DFT results

a collision-limit estimate on PBE0-D3(BJ) run on gas-phase reaction SeMe(NEtMe) → SeMe + NEtMe (remark: not checked against measurements) finished: log10 of the upper-bound first-order rate constant (s⁻¹) in the high-pressure limit at 200 °C = -2.0, log10 of the upper-bound first-order rate constant (s⁻¹) in the high-pressure limit at 300 °C = 1.6, log10 of the upper-bound first-order rate constant (s⁻¹) in the high-pressure limit at 400 °C = 4.2
a collision-limit estimate on CCSD(T)//PBE0-D3(BJ) run on the gas-phase reaction Mo(CO)3 → Mo(CO)2 + CO (remark: not checked against measurements) finished: log10 of the upper-bound first-order rate constant (s⁻¹) in the high-pressure limit at 200 °C = -8.5, log10 of the upper-bound first-order rate constant (s⁻¹) in the high-pressure limit at 300 °C = -3.7, log10 of the upper-bound first-order rate constant (s⁻¹) in the high-pressure limit at 400 °C = -0.4
a collision-limit estimate on ωB97M-V//PBE0-D3(BJ) run on the gas-phase reaction GeMe(OH)3 → GeMe(OH)2 + OH (remark: not checked against measurements) finished: log10 of the upper-bound first-order rate constant (s⁻¹) in the high-pressure limit at 200 °C = -30.1, log10 of the upper-bound first-order rate constant (s⁻¹) in the high-pressure limit at 300 °C = -21.6, log10 of the upper-bound first-order rate constant (s⁻¹) in the high-pressure limit at 400 °C = -15.6
a collision-limit estimate on ωB97M(2)//PBE0-D3(BJ) run on gas-phase reaction La(vinyl)3 → La(vinyl)2 + vinyl (remark: not checked against measurements) finished: log10 of the upper-bound first-order rate constant (s⁻¹) in the high-pressure limit at 200 °C = -17.6, log10 of the upper-bound first-order rate constant (s⁻¹) in the high-pressure limit at 300 °C = -11.3, log10 of the upper-bound first-order rate constant (s⁻¹) in the high-pressure limit at 400 °C = -6.8
a collision-limit estimate on ωB97M-V//PBE0-D3(BJ) run on the gas-phase reaction Co(CF3)(CO)4 → Co(CF3)(CO)3 + CO (remark: not checked against measurements; a ground state's spin is unsure) finished: log10 of the upper-bound first-order rate constant (s⁻¹) in the high-pressure limit at 200 °C = 6.2, log10 of the upper-bound first-order rate constant (s⁻¹) in the high-pressure limit at 300 °C = 8.4, log10 of the upper-bound first-order rate constant (s⁻¹) in the high-pressure limit at 400 °C = 10.0
a collision-limit estimate on CCSD(T)//PBE0-D3(BJ) run on the gas-phase reaction SiH3(OPh) → SiH3 + OPh (remark: not checked against measurements) finished: log10 of the upper-bound first-order rate constant (s⁻¹) in the high-pressure limit at 200 °C = -24.1, log10 of the upper-bound first-order rate constant (s⁻¹) in the high-pressure limit at 300 °C = -16.7, log10 of the upper-bound first-order rate constant (s⁻¹) in the high-pressure limit at 400 °C = -11.4
a collision-limit estimate on r2SCAN-D4//PBE0-D3(BJ) run on gas-phase reaction GaMe2(NHMe) → GaMe2 + NHMe (remark: not checked against measurements) finished: log10 of the upper-bound first-order rate constant (s⁻¹) in the high-pressure limit at 200 °C = -18.1, log10 of the upper-bound first-order rate constant (s⁻¹) in the high-pressure limit at 300 °C = -11.6, log10 of the upper-bound first-order rate constant (s⁻¹) in the high-pressure limit at 400 °C = -7.1
a collision-limit estimate on ωB97M(2)//PBE0-D3(BJ) run on the gas-phase reaction Mo(CO)5 → Mo(CO)4 + CO (remark: not checked against measurements) finished: log10 of the upper-bound first-order rate constant (s⁻¹) in the high-pressure limit at 200 °C = 0.8, log10 of the upper-bound first-order rate constant (s⁻¹) in the high-pressure limit at 300 °C = 3.8, log10 of the upper-bound first-order rate constant (s⁻¹) in the high-pressure limit at 400 °C = 5.9
a collision-limit estimate on ωB97M(2)//PBE0-D3(BJ) run on gas-phase reaction Ir(thd)(chd) → Ir(thd) + chd, chd: 1,3-cyclohexadiene, thd: 2,2,6,6-tetramethyl-3,5-heptanedionato (remark: not checked against measurements) finished: log10 of the upper-bound first-order rate constant (s⁻¹) in the high-pressure limit at 200 °C = -28.1, log10 of the upper-bound first-order rate constant (s⁻¹) in the high-pressure limit at 300 °C = -19.6, log10 of the upper-bound first-order rate constant (s⁻¹) in the high-pressure limit at 400 °C = -13.7
a collision-limit estimate on CCSD(T)//PBE0-D3(BJ) run on gas-phase reaction GeBr3 → GeBr2 + Br (remark: not checked against measurements) finished: log10 of the upper-bound first-order rate constant (s⁻¹) in the high-pressure limit at 200 °C = 1.8, log10 of the upper-bound first-order rate constant (s⁻¹) in the high-pressure limit at 300 °C = 4.3, log10 of the upper-bound first-order rate constant (s⁻¹) in the high-pressure limit at 400 °C = 6.1
a collision-limit estimate on ωB97M(2)//PBE0-D3(BJ) run on gas-phase reaction GeH2I2 → GeH2I + I (remark: not checked against measurements) finished: log10 of the upper-bound first-order rate constant (s⁻¹) in the high-pressure limit at 200 °C = -12.5, log10 of the upper-bound first-order rate constant (s⁻¹) in the high-pressure limit at 300 °C = -7.4, log10 of the upper-bound first-order rate constant (s⁻¹) in the high-pressure limit at 400 °C = -3.8
a collision-limit estimate on PBE0-D3(BJ) run on the gas-phase reaction TiCl3(dmae) → TiCl3 + dmae, dmae: 2-dimethylaminoethoxo (remark: not checked against measurements) finished: log10 of the upper-bound first-order rate constant (s⁻¹) in the high-pressure limit at 200 °C = -23.4, log10 of the upper-bound first-order rate constant (s⁻¹) in the high-pressure limit at 300 °C = -15.7, log10 of the upper-bound first-order rate constant (s⁻¹) in the high-pressure limit at 400 °C = -10.4